trigonal ordered Ge0.25Si0.75O2 (space group P312) (P312-ordered, unlike-pair fraction 38%) was studied in DFT (PBE) (remark: doubtful: it includes the strain energy of another functional's geometry), where its total energy with respect to the P3-ordered phase equals -1.014 meV per atom.